DFT results

Ge7C5 in Cm, substitutional manganese on the germanium site (site 5 of 7), 1 out of 21 / LDA (remark: doubtful: it includes the strain energy of another functional's geometry) / substitution energy E_sub 0.86 eV
CuLaCaSe2Te in Cmcm, substitutional lead on the copper site, 1 out of 6 / PET-OMAD-S (machine-learned potential) / substitution energy E_sub 1.90 eV
SnCoCu2Se4 in I-42m, substitutional zinc on the copper site, 1 out of 8 / HSE06 (remark: doubtful: it includes the strain energy of another functional's geometry) / substitution energy E_sub -0.10 eV
Cu2LiSbSe4 in I-42m, substitutional tin on the antimony site, 1 out of 4 / AM05 (remark: doubtful: it includes the strain energy of another functional's geometry) / substitution energy E_sub -0.81 eV
SnCuLa3S7 in P6_3, substitutional silver on the copper site, 1 out of 4 / optB88-vdW (remark: doubtful: it includes the strain energy of another functional's geometry) / substitution energy E_sub 0.43 eV
rock-salt ScSe in Fm-3m, Nb substituting for Sc, 1 in 16 / LDA (remark: doubtful: it includes the strain energy of another functional's geometry) / substitution energy E_sub 2.94 eV
CoMo3V4 in P4/mmm, substitutional tungsten on the molybdenum site (8-fold site), 1 out of 12 / r²SCAN+rVV10 (remark: doubtful: it includes the strain energy of another functional's geometry) / substitution energy E_sub 0.10 eV
CrNi7 in Fm-3m, Ag substituting for Ni (next to 12 Ni), 1 in 28 / PET-OMat-S (machine-learned potential) / substitution energy E_sub 0.96 eV
Sn2Ti2TaSe10 in P3m1, substitutional phosphorus on the selenium site (site 9 of 10), 1 out of 30 / TM (remark: doubtful: it includes the strain energy of another functional's geometry) / substitution energy E_sub 1.54 eV
BaSe3 in Cmcm, substitutional iodine on the selenium site (5-fold site), 1 out of 24 / r2SCAN / substitution energy E_sub -0.48 eV
CuLaMg4 in P-62m, substitutional calcium on the magnesium site (next to 2 Cu, 2 La and 8 Mg), 1 out of 24 / PBEsol / substitution energy E_sub 0.53 eV
AlYN2 in P-4m2, substitutional tin on the aluminum site, 1 out of 8 / PBEsol / substitution energy E_sub 2.95 eV
Ni4Ti3Ge2Si2 in C2/m, substitutional gold on the nickel site, 1 out of 12 / PET-OMat-S (machine-learned potential) / substitution energy E_sub 1.39 eV
HfCl2Br2 in P2/c, substitutional vanadium on the hafnium site, 1 out of 6 / r²SCAN+rVV10 (remark: doubtful: it includes the strain energy of another functional's geometry) / substitution energy E_sub 3.39 eV
Ti2WMoSe8 in Imm2, Cd substituting for Ti, 1 in 4 / rVV10 / substitution energy E_sub 3.08 eV
Pt2SnTiSe8 in P-1, substitutional antimony on the selenium site (site 4 of 4), 1 out of 16 / rVV10 / substitution energy E_sub 1.16 eV
Ta2Si in I4/mcm, substitutional manganese on the silicon site, 1 out of 8 / PBEsol / substitution energy E_sub 1.03 eV
AlGa2In3Sb6 in Pm, substitutional arsenic on the antimony site (next to 1 Ga and 3 In), 1 out of 12 / BEEF-vdW / substitution energy E_sub -0.24 eV
V2BaP2 in I4/mmm, substitutional carbon on the phosphorus site, 1 out of 10 / r2SCAN / substitution energy E_sub 1.81 eV
Ir4NbMg3 in P4/mmm, substitutional tin on the magnesium site (site 3 of 3), 1 out of 12 / SevenNet-0 (machine-learned potential) / substitution energy E_sub 0.38 eV
Zn7Al in Fm-3m, Hg substituting for Al, 1 in 4 / r2SCAN / substitution energy E_sub 0.52 eV
Hg3PbTe4 in P-43m, substitutional bismuth on the lead site, 1 out of 4 / PBEsol (remark: doubtful) / substitution energy E_sub 0.35 eV
BiMnMg14 in P-6m2, substitutional calcium on the magnesium site (next to 2 Bi and 10 Mg), 1 out of 42 / r2SCAN / substitution energy E_sub -0.32 eV
Ti3SiO in Cmcm, Ge substituting for Si, 1 in 6 / r²SCAN+rVV10 / substitution energy E_sub 0.25 eV
Ti2WZr2C5 in R3m, substitutional aluminum on the zirconium site (site 1 of 2), 1 out of 8 / MACE-MPA-0 (machine-learned potential) / substitution energy E_sub 2.89 eV
FeMoTi6 in I4/mmm, substitutional tantalum on the molybdenum site, 1 out of 4 / PBEsol / substitution energy E_sub 0.94 eV
VMoPtNi in Pmmm, Fe substituting for V, 1 in 8 / PBEsol / substitution energy E_sub 0.92 eV
Y3ScO6 in R-3, V substituting for Sc (site 1 of 2), 1 in 4 / PBEsol / substitution energy E_sub 3.47 eV
RaB2SnO6 in R-3, substitutional lead on the tin site, 1 out of 7 / PET-MAD-S 1.6 (machine-learned potential) / substitution energy E_sub 2.52 eV
PtYAs in P6_3/mmc, substitutional hafnium on the yttrium site (site 1 of 2), 1 out of 12 / MACE-MPA-0 (machine-learned potential) / substitution energy E_sub 1.60 eV
GaAuSc in P-6m2, substitutional cadmium on the gallium site, 1 out of 12 / r2SCAN (remark: doubtful) / substitution energy E_sub 1.07 eV
L12 FeNi3 in Pm-3m, substitutional sodium on the nickel site, 1 out of 24 / PBEsol / substitution energy E_sub 2.95 eV